Calculated properties

TM predicts that the (11-20) surface of BaMgAgGa (space group R3m, no. 160) (9.4 Å film) has an electronic density of states near the Fermi level (within about 0.2 eV) of 0.492 states/eV per atom.
r²SCAN+D3(BJ) gives Ta4MoS3Se7 (space group Cm) an electronic density of states near the Fermi level (within about 0.4 eV) of 0.522 states/eV per atom.
PBEsol gives ScZr₇ (space group Immm, no. 71) an electronic density of states near the Fermi level (within about 0.4 eV) of 1.063 states/eV per atom.
MS0 predicts that ordered YPt₂In₀.₅Ga₀.₅ (space group P-3m1, no. 164) has an electronic density of states near the Fermi level (within about 0.4 eV) of 0.481 states/eV per atom.
r²SCAN predicts that Ca₂Hf₃O₈ (space group C2/m, no. 12) has a volume per atom of 14.0 Å^3/atom.
r²SCAN predicts that a tin-for-indium substitution in Sr₆In₂NF (space group Fm-3m, no. 225) (1 in 8) has a substitutional energy of -1.05 eV.
MGGAC gives Cr₂Rh₃Pt₄ (space group C2/m, no. 12) (remark: not the ground state; doubtful) a magnetization M of 0.42 μB per atom.
r²SCAN+rVV10 predicts that the (001) surface of NaCrF₆ (space group Fm-3m, no. 225) (8.1 Å film) has an E_vac − E_CBM of 7.61 eV.